First-principles data

According to r2SCAN+rVV10, the band of the bend of OH bonded to Si (mixed with the Si-O stretch of OH bonded to Si; motion of the slab's own bonds; the lower in wavenumber of 2 such; one mode per cell) at the reacting site before the step Zn-O-H* + Hf(NMe2)4 → Zn-O-Hf(NMe2)3* + HNMe2 (earlier: ZnMe2 binds at O-H and loses Me as CH4, then H2O replaces the grafted group's Me with OH, releasing CH4) on α-cristobalite SiO<sub>2</sub>(101) surface with 4.9 single silanol groups per nm² (slab model with a cell area of 1.6 nm²) has a relative weight of the specified vibration in the band of 50 %.